Calculated properties

compound  space group  case  method  remark  result
Fe3Sn  -  (10-10) slab, ~9 Å thick, outermost Sn replaced by Ge  HSE03  -  DOS near EF (about ±0.2 eV) 0.357 states/eV per atom; spin polarization ratio near the Fermi energy -40.19 %; highest spin moment of any atom 3.069 μB
Cs2TcF6  P-3m1  -  r²SCAN+SOC  doubtful: the average over energy may be far from the value at the Fermi level itself, and can even change the other way  DOS near EF (about ±0.2 eV) 1.555 states/eV per atom